Within DFT-r2SCAN, Cu2CdCl4 (P-42m) is found to have a nearest neighbours (Cu–Cl) of 2.32 Å and a nearest neighbours (Cd–Cl) of 2.49 Å.
Within DFT-r2SCAN, Ac4O4(PO4)Cl (Pmn21) is found to have a nearest neighbours (P–O) of 1.54 Å, a nearest neighbours (Ac–O) of 2.43 Å and a nearest neighbours (O–Cl) of 3.19 Å.
WFeRhIr (I-4m2) was studied in DFT-r2SCAN, where its nearest neighbours (Fe–Rh) equals 2.68 Å, its nearest neighbours (W–Ir) equals 2.68 Å and its nearest neighbours (W–Rh) equals 2.68 Å.
Nb4VW5 (P4/mmm) was studied in DFT-r2SCAN, where its nearest neighbours (V–W) equals 2.71 Å and its nearest neighbours (Nb–W) equals 2.78 Å.